1. toluene adsorbed on α-cristobalite SiO2(101) with 4.9 single silanols per nm², coverage 0.61 × 10¹⁴ cm⁻², molecular state: RPBE-D3//r²SCAN+rVV10 (remark: the same calculation in r2SCAN+rVV10 missed its lab check) energy of adsorption, negative when adsorption is favorable -0.63 eV